First-principles data

Q: What does r2SCAN+rVV10 give for tetragonal Ga$_{2}$GeSe (space group I$\bar{4}$2d)?
A: The maximum directional lattice thermal conductivity at 300 K from the Boltzmann transport equation with r2SCAN is 10.82 W/(m K).